{"formula": "low-density amorphous InGaZnO4 (5.53 g/cm³)", "case": "In atom (bonded to 5 O at 2.06 to 2.36 Å), defect-free, melt-quenched sample 8", "xc": "r²SCAN with semicore states", "remark": "such values missed their lab check, which had only other elements; a learned potential made the glass", "nuclear quadrupole interaction constant C_Q(¹¹⁵In) [MHz]": 515}